DFT (r2SCAN) gives BiTiO3 (space group R-3c) a density of 8.369 g/cm^3, a nearest-neighbor distance averaged over all atoms of 2.097 angstrom, a lattice constant a of 5.737 angstrom, a unit-cell parameter c of 12.73 angstrom and a mean distance between the titanium site and the 6 closest atoms of 2.024 angstrom.
DFT-PBEsol gives Heusler ZrCo2Sn (space group Fm-3m) a density of 9.126 g/cm^3, a nearest-neighbor distance averaged over all atoms of 2.686 angstrom, a lattice constant a of 6.202 angstrom and a mean distance between the zirconium site and the 8 closest atoms of 2.686 angstrom. Experiment gives it a density of 8.99 g/cm³ (AlCu2Mn type, X-ray density) and a = 6.249 Å (L2_1).